Calculated properties

When Ru (0001) on a corundum-structured In₂O₃ (0001) substrate is calculated with r²SCAN+rVV10 (remark: this method failed a lab check: a work of adhesion's change between two substrates), the W_sep is 1.43 J/m^2, the work of adhesion W_ad (at most 2γ_metal) is 1.43 J/m^2 and the contact angle (CA) is 124 °. When cubic VRh₃ (110) on orthorhombic CaSnO₃ (010), coincidence cell 2 is calculated with r²SCAN+rVV10 (remark: this method failed a lab check: work of separation), the W_sep is 2.92 J/m^2. When rhombohedral KSmS₂ (101̄4) on monoclinic Ga₂O₃ (100) is calculated with r²SCAN+rVV10, the W_sep is 0.470 J/m^2, the shortest distance across the interface is 2.47 Å and the dipole potential step across the interface is -0.672 eV. When rhombohedral RbLaO₂ (0001) on monoclinic BiVO₄ (110) is calculated with r²SCAN+rVV10, the W_sep is 0.464 J/m^2, the shortest distance across the interface is 2.76 Å and the dipole potential step across the interface is -2.08 eV.